First-principles data

We ran LDA on CoAu3In4 (space group No. 164) and found that its formation energy is -0.2 eV per atom.
We ran r²SCAN on Pb2ZnS2Se (space group No. 36) and found that its formation energy is -0.6 eV per atom.